Computed values

1. a-InGaO (In:Ga = 1:1), In atom (bonded to 6 O at 2.09 to 2.28 Å), defect-free, quenched sample 5: LAK on r²SCAN geometries (remark: such values missed their lab check, which had only other elements; a learned potential made the glass) ¹¹⁵In quadrupolar coupling constant C_Q -119 MHz